DFT results

[HSE06 ΔSCF on r2SCAN geometries] baddeleyite (ZrO2), pair made of a F substitutional on O and a Sc substitutional on Zr, charge 0, on the O site with 3 Zr at 2.05 to 2.16 Å, atom: F with 2 Zr at 2.16 to 2.28 Å, 1 Sc at 2.18 Å and 4 O at 2.53 to 2.77 Å, part of the defect (remark: such values missed their lab check, which had only other elements): core-level F 1s binding-energy shift (relative to F on O's site at charge +1) = -0.48 eV
[PBEsol ΔSCF on r2SCAN+rVV10 geometries] Cl/Si(111) (1 ML, one Cl on each top Si), F atom (in CF2; bonded to C; one of 2 alike) of reacted CF2 (turned into CClF2 (with Cl from the slab, on Si)), surface concentration Γ = 0.87 nm⁻² (remark: not checked against measurements; other products may be lower): core-level F 1s binding-energy shift (relative to F bonded to C in gaseous CF2) = -3.56 eV